We ran r2SCAN+rVV10 on RaBi2O4 (#12) and found that its E_f is -1.82 eV/atom.
When Sr2Mg6Sn3 (P-62m) is calculated with DFT-r2SCAN, the E_f is -0.38 eV/atom.
When MAB phase Mo2AlB2 is calculated with DFT-r2SCAN, the E_f is -0.48 eV/atom.
We ran r2SCAN+U on Mg2CrF6 (#136) and found that its E_f is -3.44 eV/atom.